Within HSE, beta-Zn3As2O6 is found to have a computed electronic band gap of 5.14 eV.